DFT results

crystal & space group & method & color coordinate L* & CIE a* & color parameter b* & C*$_{ab}$ \\
\hline
Sc$_{3}$Ru$_{3}$BP$_{2}$ & #189 & r²SCAN & 78 & 0.00 & 5 & 5 \\
D019 TiCo$_{3}$ & - & r²SCAN & 83 & -2 & -3 & 3 \\
RhPd$_{2}$Ga$_{3}$ & #123 & r²SCAN & 75 & 6 & 9 & 10 \\
Ca$_{3}$Mg$_{2}$Al & #123 & r²SCAN & 82 & -3 & 5 & 5 \\
arsenic & #64 & r²SCAN+rVV10 & 71 & -1 & -3 & 3 \\
SrPd4Zn8 & I4/mmm & r²SCAN & 85 & 0.00 & 10 & 10 \\
bcc potassium & - & r²SCAN & 97 & 0.00 & 2 & 2 \\
LaGaGe & P3m1 & r²SCAN & 74 & 1 & 0.00 & 1 \\
Ca$_{2}$Pt$_{2}$Bi & #15 & r²SCAN & 74 & -3 & 4 & 5 \\
MgGaAl$_{14}$ & #38 & r²SCAN & 98 & 0.00 & 0.00 & 0.00 \\
Mg$_{4}$In$_{2}$Ga & #71 & r²SCAN & 92 & 0.00 & -2 & 2 \\
SrNi$_{2}$RhGa$_{4}$ & #166 & r²SCAN & 76 & 1 & 8 & 8 \\